Computed values

Calculations on the Mo$_{2}$VSi$_{6}$ (001) surface (C222) with r2SCAN yield a vacuum work function of 4.23 eV.
With r2SCAN, we obtain for the TaHfSr$_{2}$O$_{6}$ (110) surface (P2$_{1}$/c) a vacuum work function of 2.79 eV.
With r2SCAN+rVV10, we obtain for the Bi$_{4}$Pd$_{3}$La$_{3}$ (110) surface (I$\bar{4}$3d) a vacuum work function of 3.91 eV.
Calculations on the cubic Laves phase Ir$_{2}$La (111) surface with r2SCAN+rVV10 yield a vacuum work function of 2.93 eV.
Calculations on the GaZnCo (001) surface (P4/nmm) with r2SCAN yield a vacuum work function of 3.65 eV.
With r2SCAN, we obtain for the Pt$_{3}$RhSb$_{4}$ (011) surface (P2/m) a vacuum work function of 4.64 eV.
With r2SCAN, we obtain for the Ti$_{5}$Si$_{2}$Sb$_{2}$ (100) surface (Cmce) a vacuum work function of 4.75 eV.
Calculations on the L10 GaMn (101) surface (P4/mmm) with r2SCAN yield a vacuum work function of 4.54 eV.